First-principles data

r²SCAN run on Gd0.5Y1.5BiO2 (space group I4/mmm), random alloy finished: site-averaged size of the atomic-sphere spin moment on gadolinium = 6.84 μ_B
r²SCAN run on Cu0.25Ag0.75CrSe2 (space group R3m), random alloy finished: site-averaged size of the atomic-sphere spin moment on chromium = 2.93 μ_B, site-averaged size of the atomic-sphere spin moment on selenium = 0.09 μ_B
r²SCAN+U run on La2NiPt0.75Mn0.25O6 (space group P21/c), random alloy finished: site-averaged size of the atomic-sphere spin moment on nickel = 1.66 μ_B, site-averaged size of the atomic-sphere spin moment on manganese = 2.76 μ_B, site-averaged size of the atomic-sphere spin moment on platinum = 0.06 μ_B
r²SCAN run on Gd0.5La1.5Sn2O7 (space group Fd-3m), random alloy finished: site-averaged size of the atomic-sphere spin moment on gadolinium = 6.84 μ_B
r²SCAN run on Mn0.5Pd0.5NiAs (space group P-62m), random alloy finished: site-averaged size of the atomic-sphere spin moment on manganese = 3.72 μ_B, site-averaged size of the atomic-sphere spin moment on nickel = 0.07 μ_B
r²SCAN+U run on LaV0.75Co0.25O3 (space group P21/c), random alloy finished: site-averaged size of the atomic-sphere spin moment on cobalt = 2.56 μ_B, site-averaged size of the atomic-sphere spin moment on vanadium = 1.24 μ_B
r²SCAN+U run on Y0.625Ca0.375TiO3 (space group Pnma), random alloy finished: site-averaged size of the atomic-sphere spin moment on titanium = 0.43 μ_B
r²SCAN run on LaTiCrAl20 (space group Fd-3m), random alloy finished: site-averaged size of the atomic-sphere spin moment on chromium = 1.60 μ_B